Simulation summary

At the optB88-vdW//rev-vdW-DF2 level, an adlayer of AlF on Ir(100) (1.19 nm² cell) (remark: not checked against measurements) shows a mean adsorption energy per adsorbate at 0.8 per nm² (negative values mean binding) of -3.94 eV, a mean adsorption energy per adsorbate at 3.4 per nm² (negative values mean binding) of -4.13 eV, a mean adsorption energy per adsorbate at 6.7 per nm² (negative values mean binding) of -4.14 eV, a mean adsorption energy per adsorbate at 8.4 per nm² (negative values mean binding) of -4.06 eV, a mean adsorption energy per adsorbate at 10.1 per nm² (negative values mean binding) of -3.96 eV and a mean adsorption energy per adsorbate at 11.8 per nm² (negative values mean binding) of -3.80 eV.

According to optB88-vdW//rev-vdW-DF2, CO adlayer on Al-terminated NiAl(100) (1.0 nm² cell) (remark: not checked against measurements; at best metastable in rev-vdW-DF2; a forced packing, past saturation) has a mean adsorption energy per adsorbate at 14.1 per nm² (negative values mean binding) of -0.68 eV and a mean adsorption energy per adsorbate at 16.1 per nm² (negative values mean binding) of -0.38 eV.

According to optB88-vdW//rev-vdW-DF2, AlCl adlayer on Al-terminated Ni2Al3(10-11) (1.21 nm² cell) (remark: not checked against measurements; at best metastable in rev-vdW-DF2) has a mean adsorption energy per adsorbate at 10.8 per nm² (negative values mean binding) of -1.72 eV.

According to optB88-vdW//rev-vdW-DF2, an adlayer of dmbd on Al/Ru-terminated RuAl(110) (1.01 nm² cell, dmbd: 2,3-dimethylbutadiene) (remark: not checked against measurements; at best metastable in rev-vdW-DF2; a forced packing, past saturation) has a mean adsorption energy per adsorbate at 4.9 per nm² (negative values mean binding) of 0.15 eV.